Calculated properties

Compound	System	Method	Remark	Cu-O distance in the transition state (breaking bond) [Å]	Magnitude of the transition state's imaginary frequency (rigid slab) [cm-1]	Net Bader charge on the adsorbate in the transition state [e]	Zero-point correction to the forward barrier [eV]
reaction Cu(dmap)2* → Cu(dmap)* + dmap* on Al-terminated θ-CuAl2(001) precovered with 5.5 CH3 per nm²	1.83 nm² cell, dmap: 1-dimethylamino-2-propoxide	rev-vdW-DF2	the surface itself rearranges; the layer rearranges into a higher form than its reference, and a lower one may exist	2.86	46	-2.13	-0.01